DFT results

triclinic Y2BaSi2O7F2 (P-1, No. 2), F monovacancy (V_F), 2i position, fractional coordinates 0.35, 0.48, 0.07; r2SCAN with HSE06 band edges (remark: further charges may be stable); number of unpaired electrons (q = +1): 0.00; number of unpaired electrons (q = 0): 1; number of unpaired electrons (q = -1): 0.00
triclinic In2ZnSe2S2 (P1, No. 1), In monovacancy (V_In), 1a site at (0.5, 0.49, 0.0); r2SCAN+rVV10 with HSE06 band edges; transition level ε(2-/3-) measured from the VBM: 2.01 eV; transition level ε(2-/3-) measured down from the CBM: 0.17 eV
trigonal In3Pd2 (P-3m1, No. 164), (01-11) slab, In-terminated, with Pd beneath; r2SCAN; E_vac − EF: 4.21 eV
rhombohedral bismuth triiodide (R-3, No. 148), interstitial Li atom (Li_i); r2SCAN+rVV10 with HSE06 band edges (remark: further charges may be stable); number of unpaired electrons (q = +1): 0.00; number of unpaired electrons (q = 0): 1